Formula, Case, Theory, Length of the new O-Sn bond in the product [Å]
SnF4 (001) surface, "ligand transfer F* + Hacac → acac* + HF, which hands acac to a top Sn atom (originally bonded to 6 F), lateral cell area of 1.65 nm²", r2SCAN+rVV10, 2.02